First-principles data

Crystal & Space group & Case & Method & Remark & ⁶⁹Ga isotropic hyperfine coupling [MHz] & Ga-69 dipolar hyperfine constant A$_{dip}$ (A∥ = A$_{iso}$ + 2A_dip) [MHz] \\
\hline
monoclinic gallium sesquioxide & - & complex of In substituting for Ga and Zn substituting for Ga (In$_{Ga}$–Zn$_{Ga}$), charge 0, spin 1/2, on the Ga site with 4 O at a mean 1.84 Å and the Ga site with 6 O at a mean 2.00 Å, about Cs symmetry, nucleus: Ga with 4 O at 1.83 to 1.87 Å, 4.44 Å from the atom with the most spin, mean of 2 alike & PBEsol on HSE06 geometries & the isotropic part lacks core polarization & -6.87 & 0.59 \\
wurtzite GaN & P63mc & Li on Ga's site next to Sn on Ga's site, charge 0, spin 1/2, about C1 symmetry, nucleus: Ga with 4 N at 1.92 to 1.95 Å, 1.95 Å from the atom with the most spin & DD-PBE0 on HSE06 geometries & the isotropic part lacks core polarization & -90.5 & 2.51 \\